{"formula": "amorphous ScTaO4 on 4H-SiC", "xc": "r2SCAN with hybrid band edges", "remark": "a learned potential made the glass", "valence band offset (VBO, barrier for holes) [eV]": 2.16}
{"formula": "Fm-3m CaS(100) on Pm-3m BaSnO3(100)", "xc": "r2SCAN+rVV10", "ideal work of separation (W_sep) [J/m^2]": 2.01, "shortest film–substrate distance [angstrom]": 2.46, "interface dipole [eV]": 0.142}
{"formula": "orthorhombic SrN6(001)/rock-salt MgO(100) interface", "xc": "r2SCAN+rVV10", "ideal work of separation (W_sep) [J/m^2]": 0.415, "shortest film–substrate distance [angstrom]": 2.33, "interface dipole [eV]": 0.683}
{"formula": "cubic LaPd3(110)/orthorhombic Nb3B4(001) interface", "xc": "r2SCAN+rVV10", "ideal work of separation (W_sep) [J/m^2]": 3.82, "shortest film–substrate distance [angstrom]": 2.34, "contact potential difference Φ(film) − Φ(substrate) [eV]": 0.176}